First-principles data

| Formula | Case | Method | Remark | Result |
|---|---|---|---|---|
| reaction Al(C2H5)3* + Ti(N(CH3)2)2Cl2* → Al(C2H5)3Cl* + Ti(N(CH3)2)2Cl* on Al-terminated γ-TiAl(110) | - | rev-vdW-DF2 | close to its periodic image, so may depend on the cell's size; further bonds break past the saddle | Ti-Cl distance in the transition state (breaking bond) 3.58 Å; Al-Cl distance in the transition state (forming bond) 2.98 Å; magnitude of the transition state's imaginary frequency (rigid slab) 49 cm-1; net Bader charge on the adsorbate in the transition state -2.48 e; zero-point correction to the forward barrier 0.01 eV |
| reaction TiCl4* → TiCl3* + Cl* on Si-terminated C54-TiSi2(111) precovered with 5.9 Cl per nm² | slab cell with a surface area of 1.36 nm² | rev-vdW-DF2 | the surface itself rearranges | Ti-Cl distance in the transition state (breaking bond) 3.37 Å; magnitude of the transition state's imaginary frequency (rigid slab) 33 cm-1; net Bader charge on the adsorbate in the transition state -0.68 e; zero-point correction to the forward barrier -0.02 eV |